Computed values

| compound | case | theory | remark | result |
|---|---|---|---|---|
| rupture of the Si–N linkage of Si(NHSiH3)F2–NHSiH3 (a molecular model of silicon nitride) by HF and H3O⁺ acting together in water | associative route in 1 M pre-associated etchant with 3 extra explicit solvent waters | ωB97M-V/SMD//B3LYP-D4 | this method missed its lab check | electronic energy of the fourth transition state relative to the separated reactants (Si-O forms) -94.6 kJ/mol; E_rel of intermediate 4 (adduct, electronic energy, zero at isolated reactants) -166.4 kJ/mol; electronic energy of the fifth transition state relative to the separated reactants (H transfer) -143.4 kJ/mol; electronic energy ΔE of intermediate 5 (adduct) with respect to the free reactants -156.7 kJ/mol; electronic energy of the sixth transition state relative to the separated reactants (Si-N breaks) -100.8 kJ/mol; electronic energy change from the isolated reactants to the product complex -156.9 kJ/mol |
| reaction of the H2PO4⁻ anion with SiF3–OSi(OH)3 (model compound for SiO2) that cleaves the Si–O linkage in water | plus 3 explicit H2O, etchant conc. 1 M, proceeding associatively | ωB97M-V/SMD//B3LYP-D4 | this method missed its lab check | ΔE_elec of hydrogen-transfer TS4 relative to infinitely separated reactants -68.3 kJ/mol; E_rel of intermediate 4 (adduct, electronic energy, zero at isolated reactants) -77.6 kJ/mol; E_el(TS5, Si–O cleavage) − E_el(separated reactants) -68.0 kJ/mol; electronic energy change from the isolated reactants to the product complex -90.3 kJ/mol |
| the aqueous cleavage of the Si-F bond of SiF3-F by NH3 | 3 further explicit waters, etchant at 1 mol/L, associative path | ωB97M-V/SMD//B3LYP-D4 | this method missed its lab check | electronic energy of the fourth transition state relative to the separated reactants (Si-F breaks and 3 H transfers) -62.5 kJ/mol; electronic energy change from the isolated reactants to the product complex -79.8 kJ/mol |
| the aqueous oxidation of the Ge-Ge bond of GeF3-GeH3 (a cluster model of germanium) by peracetic acid | 3 further explicit waters, etchant at 1 mol/L, multistep oxidation | ωB97M-V/SMD//B3LYP-D4 | this method missed its lab check | electronic energy of the fourth transition state relative to the separated reactants (Ge-O forms, Ge-O breaks, O-O breaks and H transfer) 27.4 kJ/mol; electronic energy change from the isolated reactants to the product complex -450.3 kJ/mol |
| Ge–O hydrolysis of SiGe oxide by liquid water (cluster model: GeF3-OSiH3) | 3 additional explicit water molecules, pure water, associative mechanism | ωB97M-V/SMD//B3LYP-D4 | this method missed its lab check | electronic energy of the fourth transition state (Ge–O bond breaking) with respect to the isolated reactants -65.6 kJ/mol; electronic energy change from the isolated reactants to the product complex -84.3 kJ/mol |
| the aqueous cleavage of the Si-N bond of Si(NH2)2F-NHSiH3 (a cluster model of silicon nitride) by NH3 | 3 further explicit waters, etchant at 1 mol/L, associative path | ωB97M-V/SMD//B3LYP-D4 | this method missed its lab check | ΔE_elec of hydrogen-transfer TS4 relative to infinitely separated reactants -13.5 kJ/mol; E_rel of intermediate 4 (adduct, electronic energy, zero at isolated reactants) -25.3 kJ/mol; electronic energy of the fifth transition state relative to the separated reactants (H transfer) -13.0 kJ/mol; electronic energy ΔE of intermediate 5 (adduct) with respect to the free reactants -27.9 kJ/mol; electronic energy of the sixth transition state relative to the separated reactants (Si-N breaks) -15.5 kJ/mol; electronic energy change from the isolated reactants to the product complex -74.8 kJ/mol |
| reaction of the HF2⁻ anion with SiH3–SnH3 (model compound for SiGeSn) that cleaves the Si–Sn linkage in water | plus 3 explicit H2O, etchant conc. 1 M, proceeding associatively | ωB97M-V/SMD//B3LYP-D4 | this method missed its lab check | ΔE_elec of hydrogen-transfer TS4 relative to infinitely separated reactants -6.3 kJ/mol; electronic energy change from the isolated reactants to the product complex -107.0 kJ/mol |
| breaking of the Si–O bond by aqueous HF in a Si(OSiH3)2(NH2)-OSiH3 cluster representing silicon oxynitride | plus 3 explicit H2O, etchant conc. 1 M, proceeding associatively | ωB97M-V/SMD//B3LYP-D4 | this method missed its lab check; the vibrations don't confirm a saddle | electronic energy of the fourth transition state (Si–O bond breaking) with respect to the isolated reactants -67.5 kJ/mol |
| the aqueous cleavage of the Si-Si bond of SiH2F-SiH3 (a cluster model of silicon) by HF2⁻ | 3 further explicit waters, etchant at 1 mol/L, associative path | ωB97M-V/SMD//B3LYP-D4 | this method missed its lab check | electronic energy of the fourth transition state relative to the separated reactants (2 H transfers) -13.4 kJ/mol; electronic energy change from the isolated reactants to the product complex -177.6 kJ/mol |